DFT results

When AlMe2Cl adsorbed on 4H-SiC(000-1), with one H on each top C atom (coverage 1.02 per nm², intact) is calculated with r2SCAN+rVV10, the smallest interatomic distance between non-bonded adsorbate Al and surface H atoms is 2.85 Å. We ran r2SCAN+rVV10 on Al(NMe2)3 adsorbed on Si0.5Ge0.5(100)-(2×1), with one H on each dimer atom (coverage 0.82 per nm², intact) (remark: one random arrangement of the alloy; at best metastable, as a reacted form is lower in r2SCAN+rVV10) and found that its smallest interatomic distance between non-bonded adsorbate Al and surface H atoms is 2.31 Å and its maximum change in Al–N bond length upon adsorption is 0.014 Å.